DFT results

When polar orthorhombic (Pca21) HfO2 with Er on 6.25% of the cation sites and compensating vacancies on 1.56% of the O sites ((111) film at -2% biaxial strain, one quasi-random Hf30Er2O63 cell, single domain, axis 1 the long one and 3 along the polarization as counted from fluorite) is calculated with r2SCAN+rVV10 (remark: not checked against measurements), the elastic constant C44 is 94 GPa, the elastic constant C55 is 95 GPa and the elastic constant C66 is 134 GPa.
We ran PBEsol on orthorhombic Pca2₁ ZrO2 ((101) film at 0% biaxial strain, single domain, axis 1 the long one and 3 along the polarization as counted from fluorite) (remark: not checked against measurements) and found that its elastic constant C44 is 82 GPa, its elastic constant C55 is 85 GPa and its elastic constant C66 is 121 GPa.